crystal	space group	theory	median energy of optical excitations [eV]
Sn2Cd6S7Se	P3m1	r²SCAN	5.075